First-principles data

Calculations on the gas-phase dissociative electron attachment e⁻ + GeMe2(NH2)2 → GeMe2(NH2) + NH2⁻ with B2GP-PLYP-D3(BJ)//ωB97X-D3(BJ) (remark: not checked against measurements) yield a thermochemical threshold at 0 K of 3.07 eV.

Calculations on the dissociative attachment process e + SiCl2(OH) → Cl⁻ + SiCl(OH) in the gas phase with r2SCAN-D4//ωB97X-D3(BJ) (remark: not checked against measurements) yield a thermochemical threshold at 0 K of -0.54 eV.

Calculations on MoH2⁻ formation by electron attachment to gas-phase Mo(O)H2 with loss of a neutral oxygen atom with r2SCAN-D4//ωB97X-D3(BJ) (remark: not checked against measurements) yield a thermochemical threshold at 0 K of 5.48 eV.

With r2SCAN-D4//ωB97X-D3(BJ), we obtain for the dipolar dissociation (DD) channel e⁻ + MoF5(OH) → [OH]⁻ + [MoF5]⁺ + e⁻ (gas phase) (remark: not checked against measurements) a thermochemical threshold at 0 K of 11.23 eV.

Calculations on dissociative ionization of gaseous SeO2Cl2 into SeOCl2 + O⁺ + 2 e⁻ by electron impact with PBE0-D3(BJ)//ωB97X-D3(BJ) (remark: not checked against measurements) yield a thermochemical threshold at 0 K of 15.99 eV.

With B2GP-PLYP-D3(BJ)//ωB97X-D3(BJ), we obtain for dissociative ionization of gaseous MoOCl3 into MoCl3 + O⁺ + 2 e⁻ by electron impact (remark: not checked against measurements) a thermochemical threshold at 0 K of 19.99 eV.

With r2SCAN-D4//ωB97X-D3(BJ), we obtain for dissociative ionization of gaseous PO2 into PO + O⁺ + 2 e⁻ by electron impact (remark: not checked against measurements) a thermochemical threshold at 0 K of 19.12 eV.

Calculations on the reaction SnCl4(thf)(g) + e⁻ → SnCl3(thf)(g) + Cl⁻(g) (thf: tetrahydrofuran) with B2GP-PLYP-D3(BJ)//ωB97X-D3(BJ) (remark: not checked against measurements) yield a thermochemical threshold at 0 K of -0.12 eV.

With r2SCAN-D4//ωB97X-D3(BJ), we obtain for the gas-phase ion-pair formation e⁻ + W(tBu)F5 → WF5⁻ + tBu⁺ + e⁻ (remark: not checked against measurements) a thermochemical threshold at 0 K of 6.49 eV.

Calculations on the dissociative attachment process e + CH2FCF3 → F⁻ + CF3CH2 in the gas phase (parent molecule: 1,1,1,2-tetrafluoroethane) with B2GP-PLYP-D3(BJ)//ωB97X-D3(BJ) (remark: not checked against measurements) yield a thermochemical threshold at 0 K of 1.25 eV.

Calculations on electron-impact ion-pair formation from gas-phase ZnFCl giving ZnF⁺ and Cl⁻ with r2SCAN-D4//ωB97X-D3(BJ) (remark: not checked against measurements) yield a thermochemical threshold at 0 K of 10.44 eV.

Calculations on the dissociative attachment process e + FeI(CO)3 → I⁻ + Fe(CO)3 in the gas phase with PBE0-D3(BJ)//ωB97X-D3(BJ) (remark: not checked against measurements; a ground state's spin is unsure) yield a thermochemical threshold at 0 K of -0.47 eV.